[DFT-PBEsol] NbRuRhGa (F-43m) (remark: without LO-TO splitting): highest zone-center phonon frequency = 192 cm-1
[PET-OMAD-S (machine-learned potential)] Ta2C (#162) (remark: without LO-TO splitting): highest zone-center phonon frequency = 688 cm-1
[PET-OMAD-S (machine-learned potential)] Zn4OTe3 (#215), +3% biaxial strain parallel to (001) (remark: without LO-TO splitting): highest zone-center phonon frequency = 328 cm-1
[DFT-r2SCAN] Sr2Ca2SbBiO (#107) (remark: without LO-TO splitting): highest zone-center phonon frequency = 297 cm-1
[PET-OMAD-S (machine-learned potential)] CuCd2AlS4 (I-4) (remark: without LO-TO splitting): highest zone-center phonon frequency = 427 cm-1
[SevenNet-l3i5 (machine-learned potential)] Cd5HgO6 (#12) (remark: without LO-TO splitting): highest zone-center phonon frequency = 391 cm-1
[DFT-r2SCAN] Na2AgF3 (#71) (remark: without LO-TO splitting): highest zone-center phonon frequency = 304 cm-1
[DFT-PBEsol] TlAsTe2 (#160) (remark: without LO-TO splitting): highest zone-center phonon frequency = 175 cm-1
[DFT-r2SCAN] ZrVNbN3 (#156) (remark: without LO-TO splitting): highest zone-center phonon frequency = 554 cm-1
[DFT-HSE06] Pd2Tl3 (#164) (remark: without LO-TO splitting): highest zone-center phonon frequency = 145 cm-1
[PBEsol+SOC] KAg3SnSe4 (#215) (remark: without LO-TO splitting): highest zone-center phonon frequency = 243 cm-1
[DFT-PBEsol] AuNiSn (P4/nmm) (remark: without LO-TO splitting): highest zone-center phonon frequency = 208 cm-1